Task: estimate the r2SCAN+U result for rhombohedral AuCrO₂ (R3̄m).
Answer: ρ_calc 9.67 g/cc and energy relative to competing phases -19 meV per atom

Q: What does DFT-r2SCAN give for a (001)-oriented orthorhombic ZrTl surface (Cmcm)?
A: The work function is 4.04 eV.

Q: What does r2SCAN+rVV10 give for monoclinic ordered InSb₀.₂₅As₀.₇₅ (P2₁/m)?
A: The modulus of rigidity (G) is 21 GPa and the tensile modulus is 51 GPa.

Q: What does r2SCAN+U give for orthorhombic LaCu₂NiFe₄O₁₂ (Immm)?
A: The calculated E_g (direct) is 0.99 eV.

Task: estimate the DFT-r2SCAN result for K8Sr8PbSn7HCl38F (P1).
Answer: bulk modulus K 23 GPa

Task: estimate the r2SCAN+rVV10 result for monoclinic KPb₅ScO₁₂ (C2/m).
Answer: bulk modulus K 69 GPa

Q: What does r2SCANh give for rhombohedral TiCuZn₇Al₇P₈S₈ (R3m)?
A: The ρ_calc is 3.28 g/cc and the energy relative to competing phases is 62 meV per atom.

Task: estimate the DFT-r2SCAN result for rhombohedral MgSO₃ (R3̄).
Answer: modulus of rigidity (G) 40 GPa and tensile modulus 102 GPa